Compound & Symmetry & System & Theory & Remark & Result \\
\hline
HfZrO4 & Pc & F on O's site next to Ti on Hf's site, polar orthorhombic phase, Hf and Zr in alternate (001) planes, charge +2, spin 1/2, on the O site with 1 Hf and 2 Zr at a mean 2.11 Å, about C1 symmetry, nucleus: Ti with 6 O at 1.88 to 2.11 Å and 1 F at 2.44 Å, part of the defect, 2.1 Å from the atom with the most spin & DD-PBE0 on HSE06 geometries & transition-metal guests' couplings missed their lab check; much of the isotropic part may be the PAW potential's error; the orbital term is left out, and may be large & isotropic hyperfine parameter a for ⁴⁷Ti 4.35 MHz \\
pristine Al(111) & - & O atom (in CO; bonded to C) of the adsorbed product of the step Ni(CO)4 → Ni(CO)3* + CO*, coverage 0.91 × 10¹⁴ cm⁻² & PBEsol ΔSCF on r²SCAN+rVV10 geometries & its lab check passed, but had no case like this; the product may have lower forms & BE(O 1s) relative to the Fermi edge with single-line experimental calibration 532.53 eV \\
reaction Ni(Me-amd)2(g) + 3/5 Si2H6(g) → Ni(s) + 6/5 [CH3][N]1[SiH]2[N]([CH3])[C]12[CH3](g) + 4/5 C2H6(g) + 8/5 CH2NH(g) & - & Me-amd: N,N'-dimethylacetamidinate & rev-vdW-DF2 & this method missed its lab check, putting depositions too far uphill & reaction energy without zero-point or thermal corrections 0.36 eV; Gibbs free energy of reaction at 200 °C and 1 bar partial pressure of each gas -1.14 eV; Gibbs free energy of reaction at 300 °C and 1 bar partial pressure of each gas -1.46 eV; Gibbs free energy of reaction at 400 °C and 1 bar partial pressure of each gas -1.76 eV \\
AlN & - & $\mathrm{Sc_{Al}}$-$\mathrm{Ti_{Al}}$ associate, charge 0, spin 1/2, about Cs symmetry, nucleus: Al with 4 N at 1.87 to 1.90 Å, 3.16 Å from the atom with the most spin, mean of 2 alike & r²SCAN on HSE06 geometries & the isotropic part lacks core polarization & isotropic hyperfine parameter a for ²⁷Al 15.0 MHz; ²⁷Al dipolar hyperfine coupling b (A$_{∥}$ = a$_{iso}$ + 2b) 1.09 MHz \\